delafossite CuRhO2 [#166], neutral V(O), 28-atom supercell at +3% equibiaxial strain parallel to (0001), pure elements as reservoirs
functional: SevenNet-0 (machine-learned potential)
formation energy: 2.70 eV

monoclinic CrPS4 [#12], neutral P(Cr), 36 atoms per supercell, pure elements as reference
functional: rVV10
formation energy: 2.27 eV

YInN2 [P4/mmm], neutral In interstitial, 32-atom cell, from the pure elements
functional: PET-MAD-S 1.6 (machine-learned potential)
formation energy: 6.36 eV

monoclinic ScIn2AlN4 [#12], neutral N(i), 32 atoms per supercell, pure elements as reference
functional: GGA-PBEsol
formation energy: 2.37 eV

CaF2-type CoSi2, neutral V(Si), 24-site supercell, μ_Co at the Co-rich limit
functional: GGA-PBEsol
formation energy: 2.01 eV

tausonite (SrTiO3), neutral Sr(Ti), 40 atoms per supercell, pure elements as reference
functional: MACE-MPA-0 (machine-learned potential)
formation energy: 9.22 eV

CuPt-ordered Ga0.5Al0.5As [#160], neutral V(As) (next to 1 Al and 3 Ga), 28 atoms per supercell, pure elements as reference
functional: DFT-LDA
remark: doubtful: it includes the strain energy of another functional's geometry
formation energy: 3.90 eV

hexagonal NbSeTe [#187], neutral V(Nb) (next to 6 Te), 24 atoms per supercell, pure elements as reference
functional: GGA-PBE
remark: doubtful: it includes the strain energy of another functional's geometry
formation energy: 1.93 eV

rhombohedral ordered ZnS0.5Se0.5 [#160], neutral V(Zn) (next to 3 S and 1 Se), 28 atoms per supercell, pure elements as reference
functional: DFT-LDA
remark: doubtful: it includes the strain energy of another functional's geometry
formation energy: 3.82 eV

hexagonal LiO, neutral Li(i), 32-site supercell, μ_O at the O-rich limit
functional: DFT-LDA
remark: doubtful: it includes the strain energy of another functional's geometry
formation energy: 2.41 eV

rhombohedral TiHfCN [#160], neutral Hf(Ti), 28 atoms per supercell, pure elements as reference
functional: GGA-PBEsol
remark: doubtful: it includes the strain energy of another functional's geometry
formation energy: -0.40 eV

hexagonal close-packed Y, neutral V(Y), 36 atoms per supercell, pure elements as reference
functional: DFT-LDA
remark: doubtful: it includes the strain energy of another functional's geometry
formation energy: 2.28 eV